ordered FeGa0.2Al0.8 (space group P4/mmm) was studied in SevenNet-l3i5 (machine-learned potential) (remark: without LO-TO splitting), where its highest Γ-point phonon frequency equals 338 cm⁻¹.
VFeCoAu (space group Pmmm) was studied in PET-OMat-S (machine-learned potential) (remark: without LO-TO splitting), where its highest Γ-point phonon frequency equals 238 cm⁻¹.
BeCd4S5 (space group R3m) was studied in PET-OMat-S (machine-learned potential) (remark: without LO-TO splitting), where its highest Γ-point phonon frequency equals 597 cm⁻¹.
Within PET-OMat-S (machine-learned potential), Mg2HfAu2Ga2 (space group R-3m) (remark: without LO-TO splitting) is found to have a highest Γ-point phonon frequency of 266 cm⁻¹.
ZrScC4 (space group P6/mmm) was studied in PET-OMAD-S (machine-learned potential) (remark: doubtful: it relaxed to a cell whose proportions differ from the given one's by over 8%; without LO-TO splitting), where its highest Γ-point phonon frequency equals 544 cm⁻¹.
LiTaTe2 (space group P63/mmc) was studied in r²SCAN (remark: without LO-TO splitting), where its highest Γ-point phonon frequency equals 343 cm⁻¹.
GdAgOTe (space group P4/nmm) was studied in PBEsol (remark: without LO-TO splitting), where its highest Γ-point phonon frequency equals 442 cm⁻¹.
MnCr2B4 (space group Immm) was studied in MACE-MPA-0 (machine-learned potential) (remark: without LO-TO splitting), where its highest Γ-point phonon frequency equals 886 cm⁻¹.
Hf4Si2CN (space group P-3m1) was studied in PBEsol (remark: without LO-TO splitting), where its highest Γ-point phonon frequency equals 606 cm⁻¹.
ZrTiMo2Si2 (space group Pmn21) was studied in PBEsol (remark: without LO-TO splitting), where its highest Γ-point phonon frequency equals 445 cm⁻¹.
LaAg5Se4 (space group C2/m) was studied in PET-OMAD-S (machine-learned potential) (remark: without LO-TO splitting), where its highest Γ-point phonon frequency equals 175 cm⁻¹.
Nb8Mn (space group I4/mmm) was studied in GFN1-xTB (tight binding) (remark: without LO-TO splitting), where its highest Γ-point phonon frequency equals 205 cm⁻¹.